Calculated properties

Q: What does r2SCAN+rVV10 give for Tl3PaSe4 (I-43m)?
A: The net moment is 0.0 μB per atom.

Task: estimate the r2SCAN+rVV10 result for NaRu4P4 (P4/nmm).
Answer: net moment 0.0 μB per atom

Q: What does HSEsol give for ordered Ba0.5Sr0.5I2 (P2_1/c)?
A: The net moment is 0.0 μB per atom.

Q: What does r²SCAN give for Li2BeO2 (P3_221)?
A: The net moment is 0.0 μB per atom.

Task: estimate the r²SCAN result for CaMn2N2 (P-3m1).
Answer: net moment 0.0 μB per atom

Q: What does r2SCAN+U give for VReBr3Cl3 (P3)?
A: The net moment is 0.0 μB per atom.

Task: estimate the r2SCAN+U+rVV10 result for Sr2MnFeO4 (I-42m).
Answer: net moment 0.0 μB per atom

Q: What does r2SCAN+D4 give for Hf3NbTe2 (P4mm)?
A: The net moment is 0.0 μB per atom.

Q: What does r2SCAN+rVV10 give for ordered PbZr0.5Ti0.5O3 (R3)?
A: The net moment is 0.0 μB per atom.

Q: What does r²SCAN give for ZrIrB (P-62m)?
A: The net moment is 0.0 μB per atom.

Q: What does PBE+U give for VReCl6 (Pnnm)?
A: The net moment is 0.0 μB per atom.

Q: What does r2SCAN+D4 give for H3IO2 (P2_1)?
A: The net moment is 0.0 μB per atom.